Calculated properties

formula  space group  theory  atomic volume [Å3/atom]
GaInNa2Te4  I-42m  HSE06  36.3
Ba2Cu2HfS2Se3  C2/m  MACE-MPA-0 (machine-learned potential)  24.7